formula	space group	system	method	remark	result	observed
ordered Sc0.6In0.2Ga0.2N	#44	(001) plane strained biaxially by -4.5%	mBJ	-	average electron effective mass 0.45 m_0	-
CoAg2Cu	P4/mmm	on the lattice of CoPt2Cu	r²SCAN	-	calculated band gap E_g 0.00 eV	-
ordered In0.2Ga0.2Al0.6Sb	#8	(001) plane strained biaxially by +1.6%	r²SCAN	-	a 23.30 Å; cell length b 4.488 Å; unit cell dimension c 6.160 Å; density 4.685 g cm⁻³; mean nearest-neighbor separation 2.698 Å; shortest In–neighbor distance in the first coordination shell 2.811 Å	-
Ta2Ag2C	#166	-	GGA-PBEsol	-	D(E) averaged from about 0.2 eV below to about 0.2 eV above E_F 0.545 states/eV per atom; Hill shear modulus 51.35 GPa; modulus of elasticity (Hill average) 139.9 GPa; C11 251.6 GPa; C12 148.3 GPa; C13 119.2 GPa	-
Au2SiSTe2	#107	-	GGA-PBEsol	doubtful	D(E) averaged from about 0.2 eV below to about 0.2 eV above E_F 0.448 states/eV per atom	-
RaMnTeO6	#149	-	SCAN	-	directionally averaged hole effective mass (harmonic mean) 2.599 m_0; Hill shear modulus 40.01 GPa; modulus of elasticity (Hill average) 105.7 GPa; C11 209.2 GPa; C12 99.24 GPa; C13 53.96 GPa	-
Hf3VFe4	#123	-	WC	-	D(E) averaged from about 0.2 eV below to about 0.2 eV above E_F 0.686 states/eV per atom; spin polarization around the Fermi energy 52.69 %; highest spin magnetic moment among all atomic sites 0.766 μ_B; MCA energy (positive for easy-axis anisotropy) 0.018 meV per atom; K_u 0.199 MJ/m³; orbital moment of the most magnetic element 0.013 μ_B	-
ordered LaAl0.75In0.25	#12	-	GGA-PBEsol	-	mean atomic volume 26.3 Å^3/atom	-
GaAl4N5	I4/m	-4.5% uniaxial strain along [100]	mTASK	-	average electron effective mass 0.47 m_0	-
rhombohedral lanthanum iron oxide	#167	+2% strain applied along the [11-20] axis	PBEsol+DMFT	-	largest lasting magnetic moment of any d shell in the paramagnetic regime 4.647 μ_B; largest instantaneous d-electron local moment 4.679 μ_B	-
GaAs5Se6Te3	P3m1	+3% biaxial strain in the (0001) plane	HSE06+D3(BJ)	-	calculated band gap E_g 0.60 eV	-
C14H12N2O4	#2	(001) plane strained biaxially by +1.6%	DD-RSH-CAM	-	calculated band gap E_g 5.84 eV	-
germanium(IV) selenide	#205	-	PET-MAD-S 1.6 (machine-learned potential)	doubtful: it includes the strain energy of another functional's geometry	heat of formation -0.03 eV per atom	GeSe2 (phase not stated): formation enthalpy -93.2 kJ/mol (298.15 K)
Ir3RuSe8	#148	-	r²SCAN	-	D(E) averaged from about 0.4 eV below to about 0.4 eV above E_F 0.652 states/eV per atom	-
LaIrGa5	#123	in the LaCoGa5 lattice	optB88-vdW	-	D(E) averaged from about 0.2 eV below to about 0.2 eV above E_F 0.300 states/eV per atom	-
ordered Ta0.5Nb0.5RuCu2	#25	-	MACE-MPA-0 (machine-learned potential)	without LO-TO splitting	highest-frequency Γ mode without LO–TO splitting 223 cm^-1	-
Ge2N2O	#36	+2% strain along [010], no Poisson relaxation	mBJ	doubtful	directionally averaged hole effective mass (harmonic mean) 3.220 m_0	-
TiSb	P213	on the lattice of ZrSb	GGA-PBEsol	-	D(E) averaged from about 0.2 eV below to about 0.2 eV above E_F 0.693 states/eV per atom; Hill shear modulus 36.28 GPa; modulus of elasticity (Hill average) 89.20 GPa; C11 116.7 GPa; C12 24.04 GPa; C44 30.78 GPa	-
Cs2Rb2AuBr2Cl	#10	-	LDA	doubtful	directionally averaged hole effective mass (harmonic mean) 1.080 m_0	-
W2CrMn	#225	-	rev-vdW-DF2	-	K_0 304 GPa	-
CuAu6Al	#123	-	MACE-MPA-0 (machine-learned potential)	-	K_0 128 GPa	-
Ag3Co3Al	R3m	-	EAM (force field)	-	lowest optical phonon frequency at Γ (imaginary shown as negative) 42.00 cm^-1	-
SrCaMo2O8	I-4	-	GGA-PBEsol	-	average electron effective mass 2.65 m_0	-
CrCu3	#221	-	BEEF-vdW	not the ground state	K_0 103 GPa	-
Ta2CrRu	#123	-	HSE06	-	calculated band gap E_g 0.00 eV	-
FeZn2InN	P4/mmm	-	HSE06	not the ground state; doubtful	mean atomic volume 15.5 Å^3/atom	-
SrCd2As2	#164	-	r²SCAN	-	mean atomic volume 25.9 Å^3/atom	-
ZrPdPb	F-43m	on the lattice of TiPdPb	LDA	-	calculated minimum direct band gap 1.014 eV	-
stannous sulfide	#31	-	LDA	doubtful: it includes the strain energy of another functional's geometry	heat of formation -0.51 eV per atom	SnS (Pnma): formation enthalpy -100 kJ/mol, or -0.518 eV/atom (298 K)
HfZr	P-6m2	+3% biaxial strain in the (0001) plane, other dimensions held	GGA-PBEsol	without LO-TO splitting	highest-frequency Γ mode without LO–TO splitting 121 cm^-1	-
Sc2PAs	P63/mmc	-	r²SCAN	-	density 4.079 g cm⁻³; mean nearest-neighbor separation 2.688 Å; a 3.804 Å; unit cell dimension c 12.72 Å; mean As-site bond distance (CN = 6) 2.762 Å	-
β-tungstia	#60	+2.4% strain applied along the [001] axis	WC	-	calculated minimum direct band gap 1.483 eV	unstrained WO3 (P21/c): smallest direct gap 3.5 eV (direct optical gap, photoelectrochemical)